| formula | space group | system | method | remark | result |
|---|---|---|---|---|---|
| GeSiN2O | P21 | - | LDA | - | mean electron effective mass 0.44 electron masses |
| tetragonal Ca2O6SbV | I4/m, No. 87 | - | LDA | doubtful: it includes the strain energy of another functional's geometry | formation energy -2.50 eV per atom |
| GeS2Se2Sn | - | 2D form, uniaxial ε = -1% along the shortest lattice translation | r2SCAN | - | energy relative to the unstrained cell 0.919 meV/atom; uniaxial stress, positive in tension -0.741 N/m |
| trigonal AgF2Na | P3m1, No. 156 | - | PET-MAD-S 1.6 (machine-learned potential) | - | bulk modulus 59 GPa |
| orthorhombic HfO8Zr3 | Immm, No. 71 | - | PBE | - | lowest optical phonon at the zone centre (negative if imaginary) 72.68 cm⁻¹ |
| tetragonal AlC2Ti | P4/mmm, No. 123 | - | WC | - | density of states within about 0.2 eV of the Fermi level 0.520 states/eV per atom; mean Fermi velocity 4.267 10⁵ m/s |
| Cu2AlGaS4 | I-4 | -3% biaxial strain in the (001) plane, other dimensions held | PBE | - | mean distance to the nearest neighbour 2.257 Å; shortest distance from Ga to its first shell of neighbours 2.280 Å; longest distance from Ga to its first shell of neighbours 2.280 Å |
| orthorhombic Al2Hf2MnMo | Amm2, No. 38 | -1% (010) biaxial strain | PBE | - | theoretical band gap 0.00 eV |